Simulation summary

## amorphous In-Ga-O with In:Ga = 2:1, O atom (neighbours Ga at 1.85 Å (which has 5 O), Ga at 1.96 Å (5 O), In at 2.08 Å (5 O)), defect-free, quenched sample 5, 1 eV broadening, energy scale calibrated to ZnO's measured peak
r²SCAN with half a core hole results
remark: not checked against measurements; a learned potential made the glass
X-ray absorption cross-section σ at O K-edge peak 1 of 4: 1.40 Mb
maximum cross-section σ$_{max}$ of O K-edge absorption peak 2 of 4: 0.84 Mb
absolute height of the 3rd of 4 oxygen K-edge absorption peaks: 0.76 Mb
cross section at the 4th of 4 maxima in the O K-edge XANES: 0.57 Mb

## amorphous In-Zn-O with In:Zn = 1:3, Zn atom (bonded to 4 O at 1.95 to 2.18 Å), defect-free, quenched sample 5
r²SCAN with semicore states results
remark: such values missed their lab check; a learned potential made the glass
⁶⁷Zn NMR quadrupolar coupling parameter C_Q: -26.1 MHz

## ZrS$_2$ (zirconium sulfide) [No. 164], (0001) surface, 1T polytype, 17.6 Å slab, relaxed in the 1×1 cell, cut between atomic planes 2.97 Å apart, with S outermost on both sides, for the outermost S atom
r²SCAN+rVV10 results
out-of-plane displacement Δz from the bulk site (positive outward): 0.00 Å
displacement parallel to the surface from the ideal bulk site: 0.00 Å
partial charge from Bader analysis: -1.09 e
shortest sulfur-zirconium distance: 2.566 Å

## Hf in place of one Ta atom 0.6 Å below the N-terminated ε-TaN(10-11) surface
RPBE on rescaled rev-vdW-DF2 geometries results
remark: the same calculation in rev-vdW-DF2 missed its lab check on pure metals
ΔE$_{sub}$ (Hf from Hf(s), Ta to Ta(s)): -1.32 eV
segregation energy ΔE$_{seg}$ referenced to a like site 3.7 Å beneath the surface (negative values favour this site): -0.11 eV

## HfSiO$_4$ in the amorphous state, reaction Si-O + HCl → Si-Cl + H-O of one molecule with one Si-O bond, at one 1.62 Å bond picked as typical, with the attacked Si bonded to 4 O, and the leaving O to 2 Si at an angle of 138° to the bond
PBE0-D3(BJ) on r²SCAN+rVV10 geometries results
remark: barely checked against measurements; a learned potential made the glass; other bonds change too; probably about 0.2 eV too low, to judge by coupled cluster on molecules; the search is unsure in glasses with a metal; the attacked bond doesn't fully break
transition-state energy relative to the gas-phase molecule and pristine glass: 1.76 eV

## alpha-Al2O3 [R-3c], vanadium (V, which isn't a vacancy) on Al's site, charge -1, spin 3/2, about C3 symmetry
PBEsol on HSE06 geometries results
combined contribution of all aluminum atoms to the net spin magnetisation: 0.07 electrons
combined contribution of all oxygen atoms to the net spin magnetisation: 0.36 electrons
combined contribution of all vanadium atoms to the net spin magnetisation: 2.57 electrons

## gaseous CdF2, name: cadmium difluoride
G0W0@ωB97X-D3(BJ)//ωB97X-D3(BJ) results
binding energy of occupied level 1 counted down from the HOMO, degenerate levels counted once: 13.2 eV

## rutile GeO$_2$, Al–vacancy defect pair ($\mathrm{Al_{Ge}}$–$\mathrm{V_{O}}$), charge 0, spin 1/2, about C2v symmetry, nucleus: Ge with 6 O at 1.86 to 1.93 Å, 3.41 Å from the atom with the most spin
hybrid DFT (HSE06) results
remark: this charge is never the stable one
⁷³Ge quadrupolar coupling constant: 13.8 MHz
electric field gradient asymmetry parameter: 0.04
site spin magnetisation (Voronoi-cell integration): 0.020 electrons
N$_s$↑ − N$_s$↓ in the atom's PAW sphere: 0.011 electrons
N$_p$↑ − N$_p$↓ in the atom's PAW sphere: 0.011 electrons
d contribution to the site's PAW-sphere spin magnetisation: 0.003 electrons